First-principles data

| crystal | symmetry | theory | result | expt. |
|---|---|---|---|---|
| Gd3AlO6 | Cmc21 | r2SCAN | crystallographic density Dx 7.24 g/cm3; energy relative to competing phases 12 meV/atom; cohesive energy 6.91 eV atom⁻¹ | - |
| Ho3Cu4Ge4 | Immm, #71 | r2SCAN | crystallographic density Dx 9.14 g/cm3; energy relative to competing phases -30 meV/atom; density of states at the Fermi energy 0.19 per eV per atom | - |
| CsHgBr3 | P3121, #152 | r2SCAN+rVV10 | crystallographic density Dx 5.28 g/cm3; energy relative to competing phases -9 meV/atom; cohesive energy 2.36 eV atom⁻¹ | - |
| BaZn2Si2O7 | Cmcm | r2SCAN | crystallographic density Dx 4.30 g/cm3; energy relative to competing phases -3 meV/atom; cohesive energy 5.51 eV atom⁻¹ | - |
| Li2ZnSnS4 | Pc | r2SCAN+rVV10 | crystallographic density Dx 3.21 g/cm3; energy relative to competing phases -5 meV/atom; cohesive energy 3.64 eV atom⁻¹ | Li2ZnSnS4 (phase not stated): density 3.173 g/cm³ (calculated from X-ray cell) |
| ordered Mg0.25Hg0.75S | I-42m, #121 | r2SCAN+rVV10 | crystallographic density Dx 6.33 g/cm3; energy relative to competing phases 53 meV/atom; cohesive energy 2.60 eV atom⁻¹ | - |
| TbAlH6 | R-3, #148 | r2SCAN | crystallographic density Dx 4.76 g/cm3; energy relative to competing phases 29 meV/atom | - |
| PbCuAsO4 | P2/c, #13 | r2SCAN+U+rVV10 | crystallographic density Dx 6.10 g/cm3; energy relative to competing phases 17 meV/atom | - |